{"compound": "WNbSe2Te2", "space_group": "P3m1", "method": "optB88-vdW", "formation energy [eV per atom]": -0.41}
{"compound": "orthorhombic TiW4", "space_group": "Fmmm", "method": "MS2", "density of states within about 0.2 eV of the Fermi level [states/eV per atom]": 0.652}
{"compound": "rutile MnF2", "space_group": "P42/mnm", "method": "DFT-LDA", "electron effective mass [electron masses]": 1.02}
{"compound": "orthorhombic AuInSnO4", "space_group": "Pmc21", "method": "PBE+U", "remark": "doubtful", "density of states within about 0.4 eV of the Fermi level [states/eV per atom]": 0.069}
{"compound": "cubic Cs2AgAsCl6", "space_group": "Fm-3m", "system": "cell parameters taken from Cs2AgSbCl6", "method": "DFT (PBE)", "computed smallest direct gap [eV]": 2.305}
{"compound": "trigonal Al2AsSb", "space_group": "P3m1", "method": "DFT (PBE)", "remark": "without LO-TO splitting", "highest zone-center phonon [cm⁻¹]": 345}
{"compound": "trigonal YGaN2", "space_group": "P3m1", "system": "biaxial ε_∥ = -2.4%, (0001) plane", "method": "DFT (PBEsol)", "strain normal to the (0001) plane [%]": 2.634}
{"compound": "Ag2Se", "space_group": "Fm-3m", "system": "+2.4% biaxial strain in the (001) plane, other dimensions held", "method": "DFT (PBE)", "mean distance to the nearest neighbour [Å]": 2.834, "shortest distance from Ag to its first shell of neighbours [Å]": 2.834, "longest distance from Ag to its first shell of neighbours [Å]": 2.834}
{"compound": "orthorhombic copper dioxide (CuO2)", "space_group": "Cmcm", "system": "at a pressure of 5 GPa", "method": "PBE+D3(BJ)", "density of states within about 0.2 eV of the Fermi level [states/eV per atom]": 0.937}
{"compound": "tetragonal Ti3SnS8", "space_group": "P-4m2", "method": "PET-OMat-S (machine-learned potential)", "remark": "without LO-TO splitting", "highest zone-center phonon [cm⁻¹]": 377}
{"compound": "Ti2Nb3N5", "space_group": "R-3m", "system": "+1% biaxial strain in the (11-20) plane", "method": "DFT (PBE)", "density of states within about 0.2 eV of the Fermi level [states/eV per atom]": 0.470, "energy relative to the unstrained cell [meV/atom]": 3.426, "mean in-plane stress, positive in tension [GPa]": 5.126}
{"compound": "orthorhombic Fe4Ni", "space_group": "Fmmm", "method": "DFT (PBEsol)", "density of states within about 0.2 eV of the Fermi level [states/eV per atom]": 1.076, "spin polarisation near the Fermi level [%]": 9.77, "largest spin moment on one atom [μB]": 2.325}
{"compound": "cubic palladium (Pd)", "space_group": "Fm-3m", "experiment": "a = 3.89 Å (fcc, 298 K), density 12.02 g/cm³ (wrought metal)", "method": "DFT (PBEsol)", "lattice constant a [Å]": 3.879, "density [g/cm³]": 12.12, "mean distance to the nearest neighbour [Å]": 2.743}
{"compound": "rhombohedral GeSi4", "space_group": "R3m", "system": "under uniaxial strain of +1.5% in the [11-20] direction", "method": "DFT (PBE)", "electron effective mass [electron masses]": 0.27}
{"compound": "trigonal Al5InSb6", "space_group": "P31m", "system": "biaxial ε_∥ = -1%, (0001) plane", "method": "DFT-LDA", "remark": "doubtful", "mean electronic relative permittivity": 12.08, "long-wavelength refractive index (mean over directions)": 3.476}
{"compound": "tetragonal SnSiGe2", "space_group": "I-42d", "system": "under uniaxial strain of -1% in the [001] direction", "method": "PET-MAD-S 1.6 (machine-learned potential)", "remark": "without LO-TO splitting", "highest zone-center phonon [cm⁻¹]": 383}